Calculated properties

crystal; symmetry; case; experiment; functional; remark; result
LiPdCdIn; F4̄3m; -; -; r²SCAN; -; "ρ_calc 8.20 g/cm³; E_compound − E_competing phases -22 meV/atom; cohesive energy 2.78 eV atom⁻¹; DOS at the Fermi level 0.28 per eV per atom"
NbCoB₂; Pnma; -; -; r²SCAN; -; "ρ_calc 7.59 g/cm³; cohesive energy 6.49 eV atom⁻¹; DOS at the Fermi level 0.363 per eV per atom"
RbGeBr₃; R3m; -; -; r2SCAN+rVV10 with independent particles and HSE06's gap, where absorption reaches 1 per μm; -; photon energy at which the absorption coefficient reaches 1 μm⁻¹ 1.36 eV
BaSrNH; R3m; -; -; DD-r2SCANH with spin-orbit coupling; -; DD-r2SCANH minimum direct gap minus fundamental gap 0.10 eV
TlTaF6; R-3; -; -; r²SCAN; -; volume per atom 19.5 A^3/atom
KCu₂S₂; P4₂/m; -; -; r2SCAN+rVV10; -; formation energy -0.61 eV atom⁻¹
ScHf₂Si₂; P4/mbm; -; -; r²SCAN; -; volume per atom 18.2 A^3/atom
Zr₂TcOs; Fm3̄m; -; -; r²SCAN; -; "ρ_calc 11.15 g/cm³; E_compound − E_competing phases -14 meV/atom; cohesive energy 6.99 eV atom⁻¹; DOS at the Fermi level 0.56 per eV per atom"
Sc2B; R-3m; -; -; GGA-PBEsol; -; magnetization M 0.00 Bohr magnetons per atom
β-GaS; P63/mmc; -; band gap 2.5 eV; HSE; -; theoretical E_gap 2.56 eV
sphalerite ZnTe; -; (331) face; ZnTe (F-43m): surface energy 0.56 J/m² ((110) face, fracture energy, fracture experiments); r²SCAN; may be polar; surface energy per unit area 0.47 J/m2
CaMg₂Sb₂; P3̄m1; -; -; r2SCAN, under hydrostatic pressure; -; bulk modulus under hydrostatic pressure 43 GPa